First-principles data

B2 CuPd [Pm-3m], Rh at the Cu position (RhCu), 1 in 16 / PBEsol (remark: doubtful: the average over energy may be far from the value at the Fermi level itself, and can even change the other way) / density of states within about 0.4 eV of the Fermi level: 0.993 states/eV per atom
TaZr$_{7}$C$_{4}$N$_{4}$ [Pm] / optB88-vdW / density of states within about 0.4 eV of the Fermi level: 0.319 states/eV per atom
Ga2AlN2P [Imm2], (100) surface, 10.2 Å film / PBEsol / ionization potential: 5.48 eV
wollastonite-type CaGeO$_{3}$, Au at the Ge position (AuGe) (site 2 of 3), 1 in 6 / PBEsol / net spin moment of the cell: 1 μB / largest spin moment on one atom: 0.370 μB
(11-20)-oriented CrCuS$_{2}$ surface [R3m], 5.2 Å film / WC / work function: 4.96 eV
CdP2 [Pna21], Fe substituting for P (site 1 of 2), 1 in 16 / evGW0@r²SCAN / calculated widest gap near the Fermi level: 1.353 eV / calculated gap between filled and empty levels: 1.353 eV [experimental value: undoped CdP2 (phase not stated): band gap 2.02 eV]
Mo$_{4}$SSe$_{4}$Te$_{3}$ [Cm], neutral Mo-on-Se antisite defect (MoSe) (site 4 of 4), 24-atom cell / LDA / net spin moment of the cell: 2 μB / largest spin moment on one atom: 1.765 μB
CoGeTe [Pbca], neutral native Ge interstitial ($\mathrm{Ge_{i}}$), 24-atom cell, from the pure elements / HSE06 (remark: doubtful: it includes the strain energy of another functional's geometry) / formation energy: 3.89 eV
(11-20)-oriented NiPdCo$_{3}$ surface [R3m], 6.4 Å film / PBEsol / density of states within about 0.2 eV of the Fermi level: 1.143 states/eV per atom / spin polarisation near the Fermi level: -70.10 % / largest spin moment on one atom: 1.960 μB
(11-20)-oriented Hg$_{2}$Cd$_{3}$Se$_{5}$ surface [R3m], 6.5 Å film / PET-OMat-S (machine-learned potential) / surface energy: 0.23 J/m2
Sc3RhGaAl2Ge2 [Amm2] / PBEsol+DMFT / calculated band gap: 0.00 eV
InCo$_{4}$O$_{8}$ [F-43m], Ir at the Co position (IrCo), 1 in 8 / vdW-DF-C09 / density of states within about 0.4 eV of the Fermi level: 0.849 states/eV per atom / spin polarisation near the Fermi level: -22.91 % / net spin moment of the cell: 1.798 μB / largest spin moment on one atom: 0.258 μB
SrCuO2 [Cmcm] / optB88-vdW / density of states within about 0.4 eV of the Fermi level: 0.175 states/eV per atom
AlCuTi$_{6}$ [P-6m2] / r²SCAN-L / density of states within about 0.4 eV of the Fermi level: 1.296 states/eV per atom
GaCu$_{2}$Mn [P4/mmm], neutral Cu-on-Mn antisite defect (CuMn), 32-atom cell, from the pure elements / optPBE-vdW (remark: doubtful: it includes the strain energy of another functional's geometry) / formation energy: 0.13 eV
Au3CuIn2 [P4mm], Pb substituting for In (next to 6 Au and 4 Cu), 1 in 8 / r²SCAN / density of states within about 0.4 eV of the Fermi level: 0.303 states/eV per atom